Calculated properties

r2SCAN+rVV10 gives a neutral S atom on As's site in bare InAs(110) surface (slab model with a 1.57 nm² lateral cell) a Bader charge of S in the topmost layer of -0.96 e, a net atomic charge of S from Bader analysis, second layer of -0.99 e, a third-layer S Bader charge of -0.99 e, a q(S), Bader, 4th atomic layer of -0.98 e and a Bader atomic charge of S in layer 6 of -0.99 e.